Compound	Symmetry	Theory	Result
CuC4N10H10Cl2	P-1	r²SCAN+rVV10	hole mass 13° off [110] 3.0 m_0; hole mass 5° off [1−10] 6.8 m_0; hole effective mass mh* at 5° from the (001) normal 28 m_0
trigonal ErAlTeO6	P-31c, No. 163	r2SCAN meta-GGA	m* of holes parallel to the (001) plane 5.2 m_0; hole mass parallel to the c-axis 2.4 m_0
RbKNaF4	Cmc21	r2SCAN meta-GGA	effective hole mass parallel to a 4.2 m_0
CsGaSe2-mC64	-	r²SCAN+rVV10	hole effective mass along the b axis 0.92 m_0; effective hole mass parallel to a 0.92 m_0